## Sc4Rh3Cu (space group P4/mmm), neutral Cu vacancy, 32-atom cell, from the pure elements
r2SCAN+SOC results
remark: doubtful: it includes the strain energy of another functional's geometry
formation energy E_f: 1.19 eV

## tetragonal ordered Sc₀.₂Al₀.₈N (space group I4̄m2, no. 119), neutral missing scandium atom, 50-atom cell, chemical potentials of the pure elements
r2SCAN+D3(BJ)-ATM results
remark: doubtful: it includes the strain energy of another functional's geometry
formation energy E_f: 8.87 eV

## monoclinic Sc₄PSe₂S (space group P2/m, no. 10), neutral missing selenium atom (site 2 of 2), 32-atom cell, chemical potentials of the pure elements
r2SCAN-L results
remark: doubtful: it includes the strain energy of another functional's geometry
formation energy E_f: 3.97 eV

## CrAsSe (space group P213), neutral H interstitial, 24-atom cell, from the pure elements
DFT (PBEsol) results
formation energy E_f: 0.52 eV

## YScB4 (space group P6/mmm), neutral Y vacancy, 24-atom cell, from the pure elements
DFT (PBEsol) results
formation energy E_f: 4.39 eV

## monoclinic Zn₂Rb₂OS₂ (space group C2/m, no. 12), neutral missing zinc atom, 28-atom cell, chemical potentials of the pure elements
MACE-MPA-0 (machine-learned potential) results
formation energy E_f: 2.95 eV

## trigonal ordered CaAuAs₀.₅Sb₀.₅ (space group P3m1, no. 156), neutral missing calcium atom (site 1 of 2), 24-atom cell, chemical potentials of the pure elements
HSE06 hybrid DFT results
remark: doubtful: it includes the strain energy of another functional's geometry
formation energy E_f: 2.96 eV

## SnPtS3Te (space group Cm), neutral S vacancy (site 3 of 6), 24-atom cell, from the pure elements
r2SCAN meta-GGA results
remark: doubtful: it includes the strain energy of another functional's geometry
formation energy E_f: 1.85 eV

## rhombohedral AuPd₂RhSc₄ (space group R3̄m, no. 166), neutral palladium-on-gold antisite, 32-atom cell, chemical potentials of the pure elements
SG4 results
remark: doubtful: it includes the strain energy of another functional's geometry
formation energy E_f: -0.07 eV

## CaZrFe4Si4 (space group P4/mmm), neutral Si vacancy (4-fold site), 40-atom cell, from the pure elements
r2SCAN meta-GGA results
remark: doubtful: it relaxed to a cell whose proportions differ from the given one's by over 8%
formation energy E_f: 2.25 eV

## trigonal In₃Ag₅ (space group P3m1, no. 156), neutral missing silver atom (site 2 of 5), supercell of 32 atoms, under silver-rich conditions
r2SCAN+rVV10 results
remark: doubtful
formation energy E_f: 0.76 eV

## monoclinic Sn₂TaZrS₈ (space group P2/m, no. 10), neutral zirconium-on-tin antisite (site 1 of 2), 24-atom cell, chemical potentials of the pure elements
r2SCAN+D3(BJ) results
formation energy E_f: -3.19 eV

## V4SbSe8 (space group I-4m2), neutral V-on-Se antisite (7-fold site), 26-atom cell, from the pure elements
DFT (PBEsol) results
remark: doubtful: a label or description may not fit the structure that was computed
formation energy E_f: 1.67 eV

## Cs2TeCl4Br2 (space group I4/mmm), neutral Br vacancy, 36-atom cell, from the pure elements
HSE06 hybrid DFT results
formation energy E_f: 1.47 eV

## orthorhombic Ru₂LaGeN (space group Cmcm, no. 63), neutral missing germanium atom, 30-atom cell, chemical potentials of the pure elements
optB88-vdW results
remark: doubtful: it includes the strain energy of another functional's geometry
formation energy E_f: 2.80 eV

## rhombohedral BiSrBaAt (space group R3m, no. 160), neutral missing strontium atom, 28-atom cell, chemical potentials of the pure elements
DFT (PBEsol) results
formation energy E_f: 3.61 eV

## orthorhombic TiAg₂K₂Se₄ (space group C222, no. 21), neutral titanium-on-silver antisite (site 2 of 2), 36-atom cell, chemical potentials of the pure elements
r2SCAN+rVV10 results
remark: doubtful: it includes the strain energy of another functional's geometry
formation energy E_f: -0.89 eV

## monoclinic NpBaP₂O₈ (space group C2/c, no. 15), neutral missing oxygen atom (site 4 of 4), 48-atom cell, chemical potentials of the pure elements
DFT (PBEsol) results
formation energy E_f: 4.57 eV

## InAl5P2As4 (space group P3m1), neutral P vacancy (site 2 of 2), 48-atom cell, from the pure elements
vdW-DF2 results
remark: doubtful: it includes the strain energy of another functional's geometry
formation energy E_f: 3.69 eV

## trigonal AlCoFe₇Nb₃ (space group P3m1, no. 156), neutral missing niobium atom (next to 3 Al, 3 Co, 9 Fe and 1 Nb), 36-atom cell, chemical potentials of the pure elements
r2SCAN meta-GGA results
remark: not the ground state
formation energy E_f: 3.43 eV

## Mg2HgZnS4 (space group P3m1), neutral S vacancy (next to 1 Hg and 3 Zn), 32-atom cell, from the pure elements
HSE06 hybrid DFT results
remark: doubtful: it includes the strain energy of another functional's geometry
formation energy E_f: 2.42 eV

## triclinic Cu₁₁CaSi (space group P1̄, no. 2), neutral missing copper atom (next to 10 Cu), 26-atom cell, chemical potentials of the pure elements
DFT (PBEsol) results
formation energy E_f: 1.20 eV

## tetragonal Pb₇S₅Se₂ (space group I4/mmm, no. 139), neutral missing sulfur atom (site 3 of 3), 28-atom cell, chemical potentials of the pure elements
PET-MAD-S 1.6 (machine-learned potential) results
formation energy E_f: 2.64 eV

## tetragonal BiIn₄Te₃ (space group I4/mmm, no. 139), neutral tellurium-on-bismuth antisite, 32-atom cell, chemical potentials of the pure elements
r2SCAN meta-GGA results
formation energy E_f: -0.68 eV